DFT results

## SiCl3 adsorbed on bare Cu(111), coverage 1.14 per nm², intact
r2SCAN+rVV10 results
shortest Cl(adsorbate)-Cu(surface) bond length: 2.70 Å
shortest Si(adsorbate)-Cu(surface) bond length: 2.24 Å
largest adsorption-induced change in Si-Cl bond length: 0.082 Å